Simulation summary

Formula & System & Method & Remark & Fraction of the mode's kinetic energy on a nearby N atom (smaller contribution of 2 such atoms) \\
\hline
GaN & Be in an interstitial position next to Ca replacing Ga, charge +1, C1 but nearly Cs symmetry, local vibrational mode: the 6th highest of 9 found about its light atoms, in a phonon gap & r2SCAN & further local modes may be missing & 0.04 \\